1. P-substituted γ-InSe (R3m, 2% P on the Se site, 3.4×10²⁰ cm⁻³), layered bulk, q = 0 dopants in a periodic supercell, site adjacent to 3 In on the −z side of its layer, cell fixed at the host r2SCAN+rVV10 lattice, dopant site 3m, spin-orbit coupling not included: LAK on r2SCAN+rVV10 geometries (remark: not checked against measurements; another form is close in energy, and other methods may prefer it) rms hole–defect scattering matrix element of the dopant multiplied by supercell volume Ω, for q = 0.62 Å⁻¹ at 0.27 eV from the valence band maximum 240 eV Å³
2. magnesium-doped InAlP2 (P-4m2) containing 6.8×10²⁰ cm⁻³ of substitutional Mg_Al (6.25% of that sublattice), periodically doped ordered alloy, neutral impurities, r2SCAN cell parameters from before doping, excluding SOC: HSE06 on r2SCAN geometries (remark: not checked against measurements) rms hole–defect scattering matrix element of the dopant multiplied by supercell volume Ω, for q = 0.55 Å⁻¹ at 0.19 eV from the valence band maximum 39 eV Å³
3. BAs:Ge (F-43m, N_Ge = 5.7×10²⁰ cm⁻³, 1.56% of As sites), periodic charge-neutral doping, pristine r2SCAN lattice constants, SOC not included: HSE06 on r2SCAN geometries (remark: not checked against measurements) rms hole–defect scattering matrix element of the dopant multiplied by supercell volume Ω, for q = 0.57 Å⁻¹ at 0.35 eV from the valence band maximum 34 eV Å³
4. magnesium-doped GaAlAs2 (P-4m2) containing 3.4×10²⁰ cm⁻³ of substitutional Mg_Al (3.12% of that sublattice), periodically doped ordered alloy, neutral impurities, r2SCAN cell parameters from before doping, excluding SOC: TASK on r2SCAN geometries (remark: not checked against measurements) rms hole–defect scattering matrix element of the dopant multiplied by supercell volume Ω, for q = 0.48 Å⁻¹ at 0.17 eV from the valence band maximum 44 eV Å³
5. zinc-doped GaAlAs2 (P-4m2) containing 3.4×10²⁰ cm⁻³ of substitutional Zn_Ga (3.12% of that sublattice), periodically doped ordered alloy, neutral impurities, r2SCAN cell parameters from before doping, excluding SOC: TASK on r2SCAN geometries (remark: not checked against measurements) rms hole–defect scattering matrix element of the dopant multiplied by supercell volume Ω, for q = 0.48 Å⁻¹ at 0.17 eV from the valence band maximum 49 eV Å³
6. GaAlAs2 (P-4m2) with Zn on 12.5% of the Ga sites (1.4×10²¹ cm⁻³), ordered alloy, periodic array of neutral dopants, at the undoped r2SCAN lattice, no spin-orbit coupling: HSE06 on r2SCAN geometries (remark: not checked against measurements) rms hole–defect scattering matrix element of the dopant multiplied by supercell volume Ω, for q = 0.78 Å⁻¹ at 0.23 eV from the valence band maximum 61 eV Å³
7. InAs (F-43m) with 6.25% of the In atoms replaced by Ca (1.1×10²¹ cm⁻³), periodic doping, neutral charge state, lattice vectors held at pristine r2SCAN+rVV10 values, SOC off: TASK on r2SCAN geometries (remark: not checked against measurements) rms hole–defect scattering matrix element of the dopant multiplied by supercell volume Ω, for q = 0.73 Å⁻¹ at 0.26 eV from the valence band maximum 33 eV Å³